Cu<sub>2</sub>NiPd (space group R-3m, #166) was studied in HSEsol, where its calculated band gap equals 0.00 eV. Within rVV10, a neutral Te self-interstitial in Mo<sub>2</sub>S<sub>3</sub>Te (space group P2/m, #10) (24-site supercell, all Δμ = 0 relative to the elemental phases) (remark: doubtful: the cell, or its vacuum, may be too small for this result) is found to have a defect formation energy of 2.48 eV. Within r2SCAN+SOC, the (001) face of GeTiZr (space group I4/mmm, #139) (slab thickness = 22.3 Å) is found to have a work function of 3.19 eV. Sc<sub>5</sub>Si<sub>2</sub>Te<sub>2</sub> (space group Cmce, #64) was studied in vdW-DF3-opt1, where its density of states within about 0.4 eV of the Fermi level equals 0.853 states/eV per atom. The (010) face of Ga<sub>4</sub>PdPtSc<sub>2</sub> (space group Amm2, #38) (slab thickness = 4.2 Å) was studied in r²SCAN, where its work function equals 4.29 eV. GeMn<sub>3</sub>Si (space group R-3m, #166) was studied in SCAN+rVV10, where its density of states within about 0.4 eV of the Fermi level equals 0.568 states/eV per atom, its spin polarisation near the Fermi level equals -45.10 % and its largest spin moment on one atom equals 2.753 μB. Neutral antisite Bi on the Zr sublattice (4-fold site) in Bi<sub>2</sub>SnZr<sub>6</sub> (space group P31m, #157) (27-site supercell, all Δμ = 0 relative to the elemental phases) was studied in r²SCAN, where its defect formation energy equals 2.51 eV. The (110) face of AlFeHfPt (space group F-43m, #216) (slab thickness = 10.9 Å) was studied in r²SCAN, where its density of states within about 0.2 eV of the Fermi level equals 0.615 states/eV per atom, its spin polarisation near the Fermi level equals -16.55 % and its largest spin moment on one atom equals 2.688 μB. Within HSE, the (110) surface of CrN (space group I4/m) (15.9 Å film) is found to have a calculated band gap of 0.00 eV. Within r²SCAN, Nb-site Mn in A15 GeNb<sub>3</sub> (1 out of 24) is found to have a density of states within about 0.4 eV of the Fermi level of 0.946 states/eV per atom, a spin polarisation near the Fermi level of -9.43 %, a net spin moment of the cell of 3.552 μB and a largest spin moment on one atom of 3.372 μB. Within PET-OMat-S (machine-learned potential), a neutral Sb vacancy in Pd6AuSb2 (space group C2/m) (36-atom cell, from the pure elements) is found to have a defect formation energy of 2.19 eV. The (010) face of Ti<sub>4</sub>W (space group P2<sub>1</sub>/m, #11) (slab thickness = 4.6 Å) was studied in EAM (force field), where its surface energy equals 1.55 J/m².